HISS+SOC predicts that the MgRb2Cl2I2 (100) surface in I4/mmm, No. 139 (5.1 Å thick film) has an ionization energy of 6.52 eV.
PBEsol gives In2SrBa2As4 in C2/m, No. 12 (remark: without LO-TO splitting) a top optical phonon of 206 cm-1.
r2SCAN predicts that the CoFe2Mn3 (010) surface in Cmm2, No. 35 (3.9 Å thick film) has a density of states within about 0.2 eV of the Fermi level of 0.792 states/eV per atom, a spin polarisation near the Fermi level of -53.72 % and a largest spin moment on one atom of 4.026 μB.
r²SCAN+D3(BJ) predicts that a neutral Hf vacancy (site 2 of 2) in Sc3InHf2N6 in Pm (24-atom cell) has a density of states within about 0.4 eV of the Fermi level of 0.002 states/eV per atom.